Task: estimate the r2SCANh result for In2AsS (space group P4/mmm).
Answer: mean atomic volume 22.2 Å³ per atom

Q: What does r²SCAN give for the point defect v_La⁰ in RhLaGe₂ (space group #63) (La-rich limit)?
A: The defect formation energy is 4.86 eV.

Task: estimate the HSE result for Ba2GaN (space group Cmcm).
Answer: calculated E_gap 0.00 eV

Task: estimate the the study of a defect (r2SCAN+rVV10, against HSE06's band edges) result for the point defect Niᵢ in AlHg₂AgSe₄ (space group #121).
Answer: defect formation energy at mid-gap under the most favorable growth conditions 0.89 eV and formation energy of the interstitial with the Fermi level at midgap, referenced to the pure element 0.59 eV

Task: estimate the learned potential, on a structure that it relaxed and DFT didn't result for BeGd₂CaO₅(110) (space group #33) (slab: large).
Answer: OH adsorption energy from a machine learning potential (structure relaxed with that potential, not DFT) -0.11 eV

Task: estimate the r²SCAN result for GaInZn₄O₇(112̄2) (space group #194).
Answer: E_surf 1.27 J m⁻²

Task: estimate the r2SCAN+rVV10 result for Hf₂Ba₃O₇ (space group #139).
Answer: electron DOS mass 1.43 mₑ, density of states effective mass of holes m_dh 7.06 mₑ, minimum energy separation to the next conduction band for states near the CBM 0.00 eV, smallest principal value of the conduction-band effective mass tensor 0.74 mₑ, heaviest principal electron mass 1.94 mₑ and splitting between the spin-up and spin-down conduction band minima 0.00 eV

Task: estimate the r²SCAN result for InTa₃(211) (space group #223).
Answer: non-dissociative H₂O adsorption energy with the r2SCAN functional -1.15 eV

Q: What does r²SCAN give for Ga₂Ir (space group #225)?
A: The bulk modulus B_0 is 153 GPa.

Task: estimate the r²SCAN result for Sc4Ti3O12 (space group P-1).
Answer: bulk modulus B_0 188 GPa

Q: What does r2SCAN+D4 give for the point defect v_Ge⁰ in Ge₅Te₆ (space group #166) (Ge-rich limit)?
A: The defect formation energy is 0.51 eV.

Task: estimate the r2SCANh result for Zn₇Mg₄₀SrN₃₂ (space group #44).
Answer: calculated band gap with SOC 1.88 eV, volumetric mass density 3.31 g/cm^3 and formation energy with respect to competing phases 134 meV atom⁻¹

Task: estimate the r²SCAN result for Zr₂HfN₄ (space group #62) (elements: metals).
Answer: formation energy of the most stable exchange antisite pair 0.19 eV

Task: estimate the r²SCAN result for TaHfCO (space group #11) (NSP calculation).
Answer: mean atomic volume 11.7 Å³ per atom

Q: What does HSE06 with spin-orbit coupling give for AgCuHgSiSe4 (space group I-4)?
A: The HSE06 direct–fundamental gap difference including SOC is 0.00 eV and the HSE06 energy gap without minus with spin-orbit interaction is 0.07 eV.

Q: What does r²SCAN give for shandite-type Sn₂Ni₃S₂ (space group #166)?
A: The volumetric mass density is 6.95 g/cm^3, the atomization energy per atom is 4.16 eV atom⁻¹ and the density of states at the Fermi energy is 0.405 per eV per atom.
When Sn2Ni3S2 (R-3m) is measured, the density is 6.97 g/cm³ (rhombohedral, calculated from X-ray cell).

Task: estimate the r²SCAN result for Al₂NiCo (space group #123).
Answer: bulk modulus B_0 178 GPa

Q: What does r²SCAN give for Hf₅C₄N(105) (space group #71)?
A: The E_surf is 1.81 J m⁻².

Q: What does r²SCAN give for Ga8Ge (space group I4/mmm)?
A: The net magnetic moment μ is 0.00 μB per atom.

Task: estimate the r²SCAN result for Ga₅CoSc(113) (space group #123) (NSP calculation).
Answer: work function Φ 4.33 eV

Task: estimate the r2SCAN+rVV10 result for the (201) surface of Nb2Ir (space group P42/mnm).
Answer: E_surf 3.22 J m⁻²

Q: What does r²SCAN give for AlRe₂ (space group #139)?
A: The bulk modulus B_0 is 275 GPa.

Task: estimate the r2SCAN+rVV10 result for CrTeCl (space group Pmmn) (remark: the magnetic order is undecided).
Answer: maximum on-site magnetic moment 2.99 Bohr magnetons, magnetization 0.50 T, magnitude of the spin polarization at the Fermi level 68 % and energy by which FM order is favored over the best competing order 1 meV per magnetic atom

Q: What does r²SCAN give for the point defect v_O⁰ in InAuO₂ (space group #194) (O-rich limit)?
A: The defect formation energy is 2.70 eV.

Q: What does r2SCAN+D4 give for HgSbP (space group #156)?
A: The formation energy from the elements is 0.13 eV atom⁻¹.

Q: What does r²SCAN give for Hf₃Sc₂N₄ (space group #164)?
A: The mean atomic volume is 12.8 Å³ per atom.

Task: estimate the r²SCAN result for Ni₃CoSi₈(111) (space group #221) (NSP calculation).
Answer: E_surf 1.30 J m⁻²

Q: What does r²SCAN give for Cs₃Ta(O₂)₄ (cesium tetraperoxotantalate) (space group #121)?
A: The volumetric mass density is 5.13 g/cm^3, the formation energy with respect to competing phases is 102 meV atom⁻¹ and the atomization energy per atom is 4.30 eV atom⁻¹.

Q: What does r2SCAN+rVV10 give for the point defect v_Bi⁰ in Bi₂Ba₂O₅ (space group #14)?
A: The ΔM_tot per vacancy is 1 Bohr magnetons.

Task: estimate the HSE result for Ga₉Ag₁₆B₇Se₃₂ (space group #82) (NSP calculation).
Answer: mean atomic volume 22.4 Å³ per atom

Task: estimate the r²SCAN result for Ga₁₆Pd₇Hf₆ (space group #225).
Answer: average formation energy E_f for a vacancy set 0.05 eV

Q: What does r²SCAN give for Rb₂SiSb₂ (space group #72)?
A: The shear modulus is 8 GPa and the elastic modulus (E) is 20 GPa.